Computed values

[PBE] AgAl6 (space group C2/m), (100) surface, 4.3 Å film (remark: doubtful: it includes the strain energy of another functional's geometry): surface energy per unit area = 1.00 J/m^2
[r2SCAN] GaAlPAs (11-20) surface (space group P3m1), 3.9 Å thin film: surface energy per unit area = 0.66 J/m^2
[vdW-DF2] Ga2NP (11-20) surface (space group P3m1), 3.6 Å thin film (remark: doubtful: it includes the strain energy of another functional's geometry): surface energy per unit area = 0.32 J/m^2
[PET-MAD-S 1.6+D3(BJ) (machine-learned potential)] ordered Cd0.5Zn0.5S (11-20) surface (space group R3m), 7.9 Å thin film: surface energy per unit area = 0.56 J/m^2
[PBEsol] C14 SrMg2 (10-10) surface (space group P6_3/mmc), 11.1 Å thin film: surface energy per unit area = 0.59 J/m^2
[SevenNet-0 (machine-learned potential)] ordered In0.5Ga0.5N (010) surface (space group Pmc2_1), 17.5 Å thin film: surface energy per unit area = 1.20 J/m^2
[PBE] Au3In2Ga4 (space group P-3m1), (10-10) surface, 7.7 Å film (remark: doubtful: it includes the strain energy of another functional's geometry): surface energy per unit area = 0.69 J/m^2
[PBEsol] In3NP2 (11-20) surface (space group P3m1), 5.9 Å thin film: surface energy per unit area = 0.66 J/m^2